compound & symmetry & theory & result \\
\hline
Sc₂GaSi & P2₁/m, monoclinic & r2SCAN & ħω_p (intraband, unscreened) 3.60 eV; smallest principal Drude plasma energy ħω_p 2.12 eV; lowest plasmon excitation energy 15.11 eV; absorptance averaged over the solar spectrum in the opaque limit 51 %; light transmittance τ_v of a 10 nm layer 29 %; energy width ΔE of the hyperbolic window 0.00 eV \\
AlHf₄N₃ & P6₃/mmc, hexagonal & HSE06 & computed E_gap with SO coupling 0.00 eV \\
CaPdZn & P6̄2m, hexagonal & r2SCAN & Ca 3d partial density of states at the Fermi level per eV per Ca atom 0.28; Pd 4d partial density of states at the Fermi level per eV per Pd atom 0.093; Zn 3d partial density of states at the Fermi level per eV per Zn atom 0.005 \\
CuAu4Zn3 & I4/mmm & r2SCAN & Cu 3d partial density of states at the Fermi level per eV per Cu atom 0.099; Au 5d partial density of states at the Fermi level per eV per Au atom 0.064; Zn 3d partial density of states at the Fermi level per eV per Zn atom 0.006 \\
phosphophyllite (Zn₂Fe(PO₄)₂·4H₂O) & - & r²SCAN+U & saturation magnetic polarisation J_s 0.20 T \\
LaRhCu & Imma, orthorhombic & r2SCAN & d_NN(Cu–Cu) 2.44 angstrom; distance between the nearest rhodium and copper atoms 2.72 angstrom; distance between the nearest lanthanum and rhodium atoms 2.98 angstrom \\
LaMg₆Ag & R3̄m, rhombohedral & r2SCAN & La 5d partial density of states at the Fermi level per eV per La atom 1.75; La 4f partial density of states at the Fermi level per eV per La atom 0.069; Ag 4d partial density of states at the Fermi level per eV per Ag atom 0.022 \\
Sc₃PdAl₁₂ & P4/mmm, tetragonal & r2SCAN & mean Bader effective charge Q_B of Sc 1.26 e; mean Bader effective charge Q_B of Pd -1.84 e; mean Bader effective charge Q_B of Al -0.16 e \\